DFT results

Crystal	Symmetry	Case	Method	Result
Fe₂CoNi	No. 123	(110)-oriented surface, 4.1 Å thick layer	DFT-PBE	mean nearest-neighbour distance 2.379 Å; separation of the film's two opposite outermost atomic planes 2.181 Å; shortest interatomic distance d_min 2.370 Å
Ga₅P₄Sb	No. 44	(100)-oriented surface, 4.0 Å thick layer	DFT-PBE	mean nearest-neighbour distance 2.347 Å; separation of the film's two opposite outermost atomic planes 3.510 Å; shortest interatomic distance d_min 2.309 Å
CoFe	-	slab model of the (010) surface, around 10 Å thick, {110} surface in the parent cubic setting, substitutional W on the outermost Fe sites	DFT-PBE	mean nearest-neighbour distance 2.450 Å; height difference Δz between the highest and lowest atoms 8.373 Å; nearest-neighbor distance between a substituted site and the rest of the film 2.453 Å
Ta₂ReRu	No. 225	(110)-oriented surface, 9.0 Å thick layer	DFT-PBE	mean nearest-neighbour distance 2.686 Å; separation of the film's two opposite outermost atomic planes 6.782 Å; shortest interatomic distance d_min 2.615 Å
NaGaTe₂	No. 140	(101)-oriented surface, 15.5 Å thick layer	DFT-PBEsol	mean nearest-neighbour distance 2.773 Å; separation of the film's two opposite outermost atomic planes 14.21 Å; shortest interatomic distance d_min 2.469 Å
MoSeTe	No. 164	free-standing 2D crystal, 2 ML	PBE+D3(BJ)	mean nearest-neighbour distance 2.595 Å; height difference Δz between the highest and lowest atoms 9.980 Å; mean interlayer spacing ⟨d⟩ 6.407 Å
InGa₄As₅	No. 160	(112̄0)-oriented surface, 4.1 Å thick layer	DFT-PBEsol	mean nearest-neighbour distance 2.418 Å; separation of the film's two opposite outermost atomic planes 2.889 Å; shortest interatomic distance d_min 2.394 Å
YScN₂	No. 123	(110)-oriented surface, 7.1 Å thick layer	DFT-PBE	mean nearest-neighbour distance 2.273 Å; separation of the film's two opposite outermost atomic planes 4.780 Å; shortest interatomic distance d_min 2.183 Å